DFT results

| Formula | Symmetry | System | Theory | Remark | Result |
|---|---|---|---|---|---|
| MoCrSb4 | P2/m | -1.5% biaxial strain in the (001) plane, other dimensions held | DFT-PBEsol | - | density of states N(E) averaged over approximately EF ± 0.4 eV 0.804 states/eV per atom; max. atomic spin moment ms 2.408 Bohr magnetons; E_strain 6.643 meV/atom; average of the two in-plane principal stresses (tension taken as positive) -3.132 GPa |
| face-centered cubic palladium | - | - | r2SCAN+rVV10 | doubtful: the average over energy may be far from the value at the Fermi level itself, and can even change the other way | density of states N(E) averaged over approximately EF ± 0.4 eV 1.614 states/eV per atom |
| IrNi7Si4 | P-3m1, no. 164 | - | revPBE | - | density of states N(E) averaged over approximately EF ± 0.4 eV 0.542 states/eV per atom |
| TaNb2Co8Ni | Pmm2 | - | DFT-PBE | doubtful | density of states N(E) averaged over approximately EF ± 0.4 eV 0.852 states/eV per atom; spin polarization near the Fermi level -33.25 % |
| ordered As2Se0.5S0.5 | P3m1, no. 156 | - | r2SCAN+rVV10 | - | density of states N(E) averaged over approximately EF ± 0.4 eV 0.371 states/eV per atom |
| YBi2 | Cmce, no. 64 | - | rSCAN | - | density of states N(E) averaged over approximately EF ± 0.4 eV 0.378 states/eV per atom |
| ordered IrNi3Ge0.5Si1.5 | Pm, no. 6 | - | DFT (LDA) | - | density of states N(E) averaged over approximately EF ± 0.4 eV 0.412 states/eV per atom |
| NbNi9In2 | P4/mmm | on the lattice of NbNi9Al2 | DFT-PBEsol | doubtful | density of states N(E) averaged over approximately EF ± 0.4 eV 0.496 states/eV per atom |
| TiNbAlC | P-3m1, no. 164 | -1.5% [0001] uniaxial strain | DFT (r2SCAN) | - | density of states N(E) averaged over approximately EF ± 0.4 eV 0.340 states/eV per atom; E_strain 2.645 meV/atom; σ (uniaxial, tension positive) -3.885 GPa |
| CoAgNi | P3m1, no. 156 | -2.25% [0001] uniaxial strain | rev-vdW-DF2 | doubtful | density of states N(E) averaged over approximately EF ± 0.4 eV 1.145 states/eV per atom; max. atomic spin moment ms 1.706 Bohr magnetons; E_strain 4.482 meV/atom; σ (uniaxial, tension positive) -4.999 GPa |
| SRO | Pnma, no. 62 | (100)-plane biaxial strain: +2.4%, cell clamped out of plane | DFT-PBEsol | doubtful | density of states N(E) averaged over approximately EF ± 0.4 eV 0.869 states/eV per atom |
| ordered NbS1.5Se0.5 | P-6m2, no. 187 | P3m1 configuration, 15% heteroatomic pairs | DFT (LDA) | doubtful | density of states N(E) averaged over approximately EF ± 0.4 eV 0.696 states/eV per atom |
| Re3SnS6Se2 | Pm | - | r2SCAN+rVV10 | - | density of states N(E) averaged over approximately EF ± 0.4 eV 0.245 states/eV per atom |
| Ir3Ni3Cd8 | C2/m, no. 12 | - | DFT (r2SCAN) | - | density of states N(E) averaged over approximately EF ± 0.4 eV 0.689 states/eV per atom |
| Pb3Sn2S7 | I4/mmm, no. 139 | - | DFT (r2SCAN) | doubtful | density of states N(E) averaged over approximately EF ± 0.4 eV 0.160 states/eV per atom |
| ordered PtPdGe0.5Si1.5 | Pm, no. 6 | +3% [001] uniaxial strain | DFT (r2SCAN) | - | density of states N(E) averaged over approximately EF ± 0.4 eV 0.266 states/eV per atom; E_strain 7.206 meV/atom; σ (uniaxial, tension positive) 4.883 GPa |
| Sr3Zr2NbO9 | P-3m1, no. 164 | - | DFT (r2SCAN) | - | density of states N(E) averaged over approximately EF ± 0.4 eV 0.199 states/eV per atom |
| ZrTi6N7 | C2/m, no. 12 | (001)-plane biaxial strain: +1.6%, cell clamped out of plane | DFT (r2SCAN) | - | density of states N(E) averaged over approximately EF ± 0.4 eV 0.424 states/eV per atom; E_strain 9.878 meV/atom; average of the two in-plane principal stresses (tension taken as positive) 10.02 GPa |
| NbRu3O8 | Cmmm, no. 65 | -4.5% [100] uniaxial strain | SCAN | - | density of states N(E) averaged over approximately EF ± 0.4 eV 0.548 states/eV per atom |
| Ta4NbWCN5 | Pm | +2.25% uniaxial strain along [010], other dimensions held | DFT-PBE | - | density of states N(E) averaged over approximately EF ± 0.4 eV 0.158 states/eV per atom; E_strain 11.29 meV/atom; σ (uniaxial, tension positive) 13.75 GPa |
| CoPtNi2Si4 | Pm, no. 6 | - | DFT-PBEsol | - | density of states N(E) averaged over approximately EF ± 0.4 eV 0.294 states/eV per atom |
| LaThW2B8 | Amm2, no. 38 | biaxial ε∥ = +1.5%, (001) plane | DFT-PBEsol | - | density of states N(E) averaged over approximately EF ± 0.4 eV 0.251 states/eV per atom; E_strain 8.030 meV/atom; average of the two in-plane principal stresses (tension taken as positive) 7.284 GPa |
| FeNi2O4 | Fd-3m, no. 227 | biaxial ε∥ = +1.5%, (001) plane | DFT-PBE | doubtful | density of states N(E) averaged over approximately EF ± 0.4 eV 0.813 states/eV per atom; E_strain 0.958 meV/atom; average of the two in-plane principal stresses (tension taken as positive) 1.568 GPa |
| Co2AuCu3Sn6 | P312 | - | LAK | - | density of states N(E) averaged over approximately EF ± 0.4 eV 0.439 states/eV per atom |